First-principles data

r²SCAN predicts that the (10-10) surface of hcp Al in P63/mmc (14.8 Å film) has a workfunction of 4.3 eV. Experiment gives Al (phase not stated) a work function of 4.28 eV (polycrystal or average over low-index faces).

rVV10 gives a free-standing 2D crystal of SnCuO2 in P4mm (4 layers) a ⟨dNN⟩ of 2.042 Å, a thickness excluding van der Waals radii of 14.74 Å and an average layer spacing d_avg of 4.389 Å.

GGA-PBEsol predicts that Ta at the Nb position (Ta_Nb) in copper niobium selenide (Cu3NbSe4) in P-42m (under -3% of biaxial strain in the (001) plane (on the ordered crystal's own axes), 1 in 4) has an a-axis length of 5.426 Å, a c-axis lattice parameter of 5.679 Å, an average distance from the dopant site to its 10 nearest neighbors of 2.635 Å and a volumetric strain based on volume per atom of 0.086 %.

GGA-PBE predicts that the (001) surface of rock-salt ScN in Fm-3m (11.3 Å film) has a surface energy σ of 1.2 J/m^2.

HSE06@PBE predicts that corundum-type indium oxide in R-3c has a computed band gap Eg of 2.4 eV. Experiment gives In2O3 (R-3c) a band gap of 3.0 eV (corundum type, approximate).

HSE predicts that the (010) face of pseudobrookite magnesium dititanate (9.8 Å film) has a computed minimum direct band gap of 4.353 eV. Experiment gives bulk MgTi2O5 (Cmcm) a band gap of 3.6 eV (298 K).

PBEsol+D3 predicts that the (100) face of Al2Cu in C2/m (20.1 Å film) (remark: doubtful: it includes the strain energy of another functional's geometry) has a surface energy σ of 1.4 J/m^2.

PBE+D3(BJ) predicts that a sheet of WMoS4 in Pmma (4 layers) has an ionization potential of 5.2 eV.

DFT-LDA gives the (110) surface of SnSiO4 in C2221 (15.4 Å film) an electron affinity (EA) of 6.0 eV.

PET-OMat-S+D3(BJ) (machine-learned potential) predicts that In3Ga2As3Sb2 in R3m (remark: without LO-TO splitting) has a highest optical phonon frequency at Γ of 243 1/cm.

GGA-PBEsol gives SnSi2GeO8 in C2 a transverse elastic wave velocity in the polycrystal of 2.521 km s⁻¹ and an elastic Debye temperature θD of 327.1 K.

PBE+D3(BJ) gives a free-standing 2D crystal of MoPI in P6_3mc (2 layers) a ⟨dNN⟩ of 2.553 Å, a thickness excluding van der Waals radii of 9.706 Å and an average layer spacing d_avg of 6.219 Å.